Calculated properties

Within r2SCAN+rVV10, CoCr2Se4 [C2/m, monoclinic] is found to have a net moment of 0.0 μB per atom.
Within r2SCAN+U, ErCrO3 [Pnma, orthorhombic] is found to have a density of 8.27 g/cm³ and an energy above competing phases of -52 meV/atom.
HoBi2O4Cl [P4/mmm, tetragonal] was studied in DFT-PBE, where its density equals 8.26 g/cm³ and its energy above competing phases equals -59 meV/atom.
TcO(SO4) [C2/c] was studied in DFT-r2SCAN, where its volume equals 13 Å³ per atom.
Within DFT-r2SCAN, Pd8Zn [I4/mmm, tetragonal] is found to have an energy of formation of -0.2 eV per atom.
CsCuThTe3 [Cmcm, orthorhombic] was studied in DD-r2SCANH with spin-orbit coupling, where its excess of the least direct gap over the band gap by DD-r2SCANH equals 0.10 eV.
CoSiF8 [P-43m, cubic] was studied in r2SCAN+U (remark: the magnetic order is undecided), where its net moment equals 0.5 μB per atom.
Mn2Co4GaSn [P4/mmm, tetragonal] was studied in DFT-r2SCAN, where its net moment equals 1.2 μB per atom.
SrHfF4 [I4/mcm, tetragonal] was studied in DFT-r2SCAN, where its energy of formation equals -3.5 eV per atom.
Within DD-RSH-CAM with spin-orbit coupling, TlPbCl3 [Cmcm, orthorhombic] is found to have a computed band gap of 4.0 eV.
Within r2SCAN+rVV10, CsMgFeP2 [P2_1/c, monoclinic] is found to have a volume of 25 Å³ per atom.
LiMgPtSn [F-43m, cubic] was studied in DFT-PBE, where its density equals 8.36 g/cm³, its energy above competing phases equals -51 meV/atom, its cohesive energy equals 3.61 eV/atom and its states at Fermi level equals 0.28 per eV per atom.
LiMgNi2B2 [P6222] (no spin) was studied in DFT-r2SCAN, where its bulk modulus equals 148 GPa.
Li4As2Se3 [P2/c] was studied in DFT-r2SCAN, where its volume equals 22 Å³ per atom.
Within r2SCAN+U, Fe2O3 [Cc, monoclinic] is found to have a largest atomic moment of 3.66 μB, a magnetisation of 0.00 T and a lead of parallel spins over the best other order of -315 meV per magnetic atom. Measurements on Fe2O3 (maghemite (γ)) find a saturation magnetisation of 0.5 T. Measurements on Fe2O3 (α, corundum, R-3c) find an ordered moment of 5 μB (for Fe, approximate, neutron diffraction).
ZnFe3O4 [C2/c, monoclinic] was studied in PBE+U, where its energy of formation equals -1.5 eV per atom.